Simulation summary

compound & symmetry & system & method & remark & result \\
\hline
monoclinic HfO2 & P2_1/c & point defect In_Hf, charge +1, spin 1, about C1 symmetry, nucleus: O with 2 Hf at 2.07 to 2.10 Å and 1 In at 2.08 Å, 2.77 Å from the atom with the most spin & DD-PBE0 on HSE06 geometries & a lower, rearranged state exists & isotropic ¹⁷O hyperfine coupling a -6.57 MHz; axial ¹⁷O hyperfine coupling b (A∥ = a + 2b) -3.31 MHz; quadrupole coupling eQVzz/h of ¹⁷O -2.85 MHz; net spin on the atom (in its Voronoi cell) 0.073 electrons \\
α-quartz SiO2 & P3221 & Fe on Si's site, charge +1, spin 3/2, about C2 symmetry, nucleus: O with 2 Si at 1.60 to 1.63 Å, 4.22 Å from the atom with the most spin, mean of 2 alike, the lower in isotropic coupling's size of 2 such & HSE06 & - & isotropic ¹⁷O hyperfine coupling a -0.65 MHz; axial ¹⁷O hyperfine coupling b (A∥ = a + 2b) -0.50 MHz; quadrupole coupling eQVzz/h of ¹⁷O -5.31 MHz; field-gradient asymmetry η 0.28; net spin on the atom (in its Voronoi cell) 0.004 electrons; net p spin on the atom (in its PAW sphere) 0.004 electrons \\